Calculated properties

## CsHgInCl₆(112̄0) (P312, No. 149), 6.8 Å thin film
GGA-PBEsol results
surface energy γ: 0.08 J/m²

## Hf₄GaAsN₂(112̄0) (P6̄m2, No. 187), 4.9 Å thin film
GGA-PBEsol results
surface energy γ: 1.94 J/m²

## ZnTe (C222, No. 21)
EV93 results
median ħω of optical transitions: 3.668 eV

## YbPb₃, (111) slab, roughly 8 angstroms thick
HSE06 results
WF: 3.63 eV

## BeNa2SiSe4 (I-4)
MVS results
harmonic average of the effective mass of holes over crystal directions: 0.595 m0

## VTa3NbC5 (R3m)
GGA-PBEsol results
DOS near E_F (about ±0.4 eV): 0.377 states/eV per atom

## L12 NbRh₃(111), 11.1 Å thin film
HSE06 results
theoretical band gap: 0.00 eV

## Hf6AgSb2 (P-62m), (10-10) surface, 20.0 Å film
r²SCAN results
DOS near E_F (about ±0.2 eV): 0.749 states/eV per atom

## NbPdZn₂, (110) slab, roughly 8 angstroms thick, using the ordered phase's crystallographic axes, outermost niobium atoms replaced by tantalum
r²SCAN results
DOS near E_F (about ±0.2 eV): 0.636 states/eV per atom

## L10 CoNi(110) (P4/mmm, No. 123), 10.3 Å thin film
PBEsol+DMFT results
largest screened d-shell local moment in the paramagnetic phase: 1.675 μB
highest instantaneous on-site magnetic moment of the d electrons: 1.891 μB

## HfCu₂(112̄0) (P6/mmm, No. 191), 6.3 Å thin film
r²SCAN results
surface energy γ: 2.16 J/m²

## Ag2ZnAsS4 (I-4), Ge substituting for As, 1 in 4
HSE06 results
remark: doubtful: it includes the strain energy of another functional's geometry
ΔE_sub: -2.35 eV

## TiMo₂Al (F4̄3m, No. 216), gallium-on-aluminum substitution, 1/16 substitution
OFR2 results
remark: doubtful: it includes the strain energy of another functional's geometry
ΔE_sub: 0.09 eV

## Zr₂PdAl₃ (R3̄m, No. 166), niobium-on-zirconium substitution, 1/8 substitution
optPBE-vdW results
ΔE_sub: 0.51 eV

## PdNi₄, (110) slab, approx. thickness: 8 Å, orientation: {210} (parent cubic basis), substitution: Fe for outermost Ni
HSE06 results
theoretical band gap: 0.00 eV

## Ba3Ni2O6 (I4/mmm), (101) surface, 3.8 Å film
HSE06 results
ionisation energy: 4.92 eV

## UPtIn(101̄0) (P6̄2m, No. 189), 6.3 Å thin film
LDA results
WF: 3.39 eV

## Na₃Ba₃AsSb₂(101̄0) (P6̄2m, No. 189), 14.4 Å thin film
HSE06 results
theoretical minimum direct energy gap: 1.006 eV

## Cu₁₃Zn₃ (P6̄m2, No. 187), magnesium-on-zinc substitution (site 2 of 2), 1/9 substitution
r2SCAN+SOC results
DOS near E_F (about ±0.4 eV): 0.275 states/eV per atom

## V₂TaNbO₈(010) (Immm, No. 71), 9.8 Å thin film
r²SCAN results
WF: 4.54 eV

## Ba₂N₂F (C2/c, No. 15)
r²SCAN results
volume: 19.8 Å^3/atom

## InGa₅Te₃Se₃ (Cm, No. 8), 2D form, 2 monolayers
HSE06+D3 results
theoretical band gap: 2.19 eV

## Sc4In2O (I4/mmm), (001) surface, 7.5 Å film
r²SCAN results
WF: 3.67 eV

## VPtGa (I4mm, No. 107), neutral platinum vacancy defect, 27-atom supercell
GGA-PBEsol results
DOS near E_F (about ±0.4 eV): 0.730 states/eV per atom

## Pt₄SSe₅Te₂ (Pm, No. 6), neutral sulfur-on-platinum antisite (next to 4 Se and 2 Te), pure-element reservoirs, 24-atom supercell
optB88-vdW results
remark: doubtful: it includes the strain energy of another functional's geometry
ΔE_f: 1.06 eV

## ScGeTe(100) (P4/nmm, No. 129), 17.2 Å thin film
r²SCAN results
WF: 4.56 eV

## chalcopyrite CuInS2 (I-42d), I substituting for S, 1 in 16
GGA-PBEsol results
theoretical highest occupied to lowest unoccupied eigenvalue gap: 0.000 eV

## InAl₈ (I4/mmm, No. 139)
SevenNet-0 (machine-learned potential) results
remark: without LO-TO splitting
ω_max(Γ): 241 cm^-1

## MnAl (Pm3̄m, No. 221), palladium-on-aluminum substitution, 1/16 substitution
r2SCAN-L results
DOS near E_F (about ±0.4 eV): 0.718 states/eV per atom
spin polarization near the Fermi level: -29.87 %
total spin moment per cell: 47.84 μB
highest spin magnetic moment among all atomic sites: 3.213 μB

## TiIr₂In(110) (P4/mmm, No. 123), 8.4 Å thin film
r2SCAN+rVV10 results
surface energy γ: 2.26 J/m²

## Ge2SSe3 (P-1)
rev-vdW-DF2 results
enthalpy of formation: -0.16 eV/atom

## InGaSe2 (Imm2), sheet, 1 layer
rev-vdW-DF2 results
electron affinity (EA): 4.49 eV